Calculated properties

- Mg-La-Sn compound MgLaSn2 (P4/mmm): optPBE-vdW ΔH_f -0.6 eV per atom
- Li2BaGeSe2S2 (Fmm2): HSE ΔH_f -1.3 eV per atom